With WC, we obtain for InTe (Pnnm) (remark: without LO-TO splitting) a maximum zone-center phonon frequency (no LO-TO splitting) of 171 1/cm.
Calculations on NbRuO₄ (Cmmm) ((100) in-plane biaxial strain of +1.6%) with MACE-MPA-0 (machine-learned potential) yield an average volume per atom of 12 Å3/atom.
With GGA-PBE, we obtain for SiO₂ (P2₁3) a static dielectric constant ε0 of 4. In experiments on SiO2 (amorphous, fused silica), the static permittivity is 4 (DC).
Calculations on In2MnZrTe4 (I-42m) with GGA-PBEsol yield an average volume per atom of 29 Å3/atom.
Calculations on GeInSbTe4 (R3m) (on the lattice of GeBiSbTe4) with rVV10 yield an average nearest-neighbour interatomic distance of 3.026 Å and an average In-site bond length (6 nearest neighbors) of 3.150 Å.
Calculations on Ni₂PtCoMn₄ (P4mm) with PET-OMat-S (machine-learned potential) yield a C44 of 102.0 GPa.
Calculations on body-centered cubic Ti with GGA-PBEsol yield a N(E) within ~0.2 eV of EF of 2.159 states/eV per atom and an average Fermi velocity of 3.111 10⁵ m/s.
With GGA-PBEsol, we obtain for ordered W₀.₅Mo₀.₅O₃ (P6/mmm) (remark: doubtful: the gap is so narrow that the bands may be inverted) a me* of 0.22 m0.